Simulation summary

1. PdIn (Pm-3m): DFT-PBEsol bulk modulus 138 GPa
2. trigonal Pb2CdTe3 (P-3m1): PET-OMat-S (machine-learned potential) shear modulus (Hill average) 12.20 GPa, Young's modulus (Hill average) 33.15 GPa, elastic constant C11 53.44 GPa, elastic constant C12 32.66 GPa, elastic constant C13 31.75 GPa, elastic constant C33 53.53 GPa
3. B2 MgSc (Pm-3m): DFT-r2SCAN density of states within about 0.2 eV of the Fermi level 1.071 states/eV per atom, mean Fermi velocity 3.708 10⁵ m/s, Drude plasma energy (mean over directions) 4.529 eV, resistivity times mean free path, ρλ (mean over directions) 10.02 10⁻¹⁶ Ω m²
4. trigonal TiMoSi (P3m1): PET-OMat-S (machine-learned potential) bulk modulus 138 GPa
5. zincblende GaP, -1.5% biaxial strain parallel to (001): DFT-PBEsol hole mass (harmonic mean over directions) 0.211 m_e, energy relative to the unstrained cell 4.350 meV/atom, mean in-plane stress, positive in tension -2.244 GPa [lab value: unstrained GaP (cubic, F-43m): hole mass = 0.6 m_e]
6. AlH3 (R-3c): DFT-PBEsol elastic constant C13 19.25 GPa, elastic constant C33 123.0 GPa, elastic constant C44 57.14 GPa, Poisson's ratio (Hill average) 0.056, longitudinal speed of sound in a polycrystal 8.045 km/s, transverse speed of sound in a polycrystal 5.518 km/s
7. HfNbC2 (P4/mmm), 1 + 1 superlattice: DFT-r2SCAN resistivity at 300 K 23 μΩ cm
8. rocksalt BaO, 1.5 GPa: DFT (LDA) shear modulus (Hill average) 41.73 GPa, Young's modulus (Hill average) 108.9 GPa, elastic constant C11 170.4 GPa, elastic constant C12 54.56 GPa, elastic constant C44 33.43 GPa [lab value: BaO (Fm-3m) at ambient pressure: C11 = 126 GPa, C12 = 48.1 GPa (single crystal, 293 K, ultrasonic); BaO (cubic, Fm-3m) at ambient pressure: shear modulus = 36 GPa (single crystal, 298 K, Hill average from single-crystal moduli); BaO (rocksalt, Fm-3m) at ambient pressure: C44 = 34.4 GPa]